DFT results

Within transition-state theory on r2SCAN+rVV10 (no better than guessing on published processes), the initial uptake of MoCl5 with no inhibitor on (100) face of Cu2O with 5.6 bridging OH groups per square nanometer, as a model of natively oxidized copper, against amorphous SiO2 with 4.1 OH groups per square nanometer (precursor at 10 Pa) (remark: this method missed its lab check on sticking probabilities; first steps on ideal surfaces, not a film's selectivity; one patch of a glass that a learned potential made; the slab has a lower form; this approach missed its lab check on selectivity; uptake on SiO2 may be too low; uptake on oxidised Cu may be too high) is found to have a log10 of the uptake rate on oxidised Cu over that on SiO2 at 250 °C of 1.0, a log10 of the uptake rate on oxidised Cu over that on SiO2 at 400 °C of 1.8 and a log10 of the uptake rate on oxidised Cu over that on SiO2 at 550 °C of 2.2.